LDA run on cubic Cs₂NaCrF₆ [Fm3̄m] finished: largest spin moment on one atom = 2.660 μB
r2SCAN run on tetragonal Ca₃Ga₂O₆ [I4/mmm], uniaxially strained by +2% along [100] finished: lattice constant c = 19.05 Å, density = 4.345 g/cm³, mean distance to the nearest neighbour = 2.008 Å, shortest distance from O to its first shell of neighbours = 1.860 Å, longest distance from O to its first shell of neighbours = 1.953 Å, mean transverse strain = -0.867 %
r2SCAN run on monoclinic Ge₆Se₅Te [C2/m], +1% strain along [010], no Poisson relaxation finished: energy relative to the unstrained cell = 0.657 meV/atom, uniaxial stress, positive in tension = 1.053 GPa
HSE06 run on rhombohedral Tl₆WO₁₂ [R3̄], cell parameters taken from La₆WO₁₂ finished: computed smallest direct gap = 1.324 eV
r2SCAN run on tetragonal MnCu₂Ga [P4/mmm] (remark: not the ground state) finished: density of states within about 0.2 eV of the Fermi level = 0.501 states/eV per atom, mean Fermi velocity = 6.140 10⁵ m/s, spin polarisation near the Fermi level = -36.94 %, largest spin moment on one atom = 3.782 μB, energy relative to the Fm-3m structure = 46.97 meV/atom
PBEsol run on rhombohedral CsIO₃ [R3m], under biaxial strain of -0.8% in the (0001) plane (remark: without LO-TO splitting) finished: highest zone-center phonon frequency = 703 cm⁻¹
HSE06 run on ZrTi3Pt4In2Sb2 [C2], on the lattice of ZrTi3Ni4In2Sb2 finished: computed band gap = 1.5 eV
r2SCAN run on monoclinic HfTi₂Zn₂Al₂ [C2/m], under biaxial strain of +2.25% in the (001) plane finished: lattice constant a = 8.555 Å, lattice constant b = 5.969 Å, lattice constant c = 9.440 Å, density = 6.491 g/cm³, mean distance to the nearest neighbour = 2.654 Å, shortest distance from Ti to its first shell of neighbours = 2.782 Å